Simulation summary

## RbLi2F3 (space group Immm), (100) surface, 7.7 Å film
PBEsol results
E_vac − E_CBM: 0.96 eV

## PtN2 (space group Pa-3), Ir substituting for Pt, 1 in 8
HSE06 results
substitution energy E_sub: 0.46 eV

## hexagonal AuZr3Hf3Sb2 (space group P-62m)
PBEsol results
enthalpy of formation: -0.61 eV/atom

## (010) orthorhombic Zn3Ca2Ge surface (space group Pmc21), 7.7 Å thin film
PBEsol results
work function Φ: 2.76 eV

## HfNi2Si2 (space group P4/nmm), (100) surface, 7.4 Å film
r2SCAN results
mean nearest-neighbour (NN) spacing: 2.344 Å
geometric slab thickness excluding atomic radii: 5.761 Å
shortest nearest-neighbor distance: 2.215 Å

## (100) tetragonal ZnNiPtHf surface (space group I-4m2), 7.9 Å thin film
PBEsol results
work function Φ: 4.39 eV

## diiron carbide (Fe2C), film with its surfaces parallel to the (010) planes, ~10 Å thick, outermost Fe replaced by Ni
HSE06 results
remark: doubtful
work function Φ: 4.99 eV

## monoclinic SnGe4C (space group Cm), In_Ge defect (next to 1 C), 12.5% In doping
LAK results
electronic density of states near the Fermi level (within about 0.4 eV): 0.143 states/eV per atom

## orthorhombic Mo6NbTaTi (space group Fmm2)
optB88-vdW results
electronic density of states near the Fermi level (within about 0.2 eV): 0.662 states/eV per atom

## (100) tetragonal Ga2Co5Mn surface (space group I4/mmm), 10.0 Å thin film
r2SCAN results
surface energy per unit area: 1.90 J m-2

## RbVBr3 (space group P63/mmc), neutral Rb vacancy, 30-atom cell, from the pure elements
SevenNet-l3i5 (machine-learned potential) results
energy of formation: 2.00 eV

## orthorhombic Al12W2NbTi (space group Pmmm), neutral W_Al defect (site 1 of 6), 32 atoms per supercell
PBEsol results
electronic density of states near the Fermi level (within about 0.4 eV): 0.360 states/eV per atom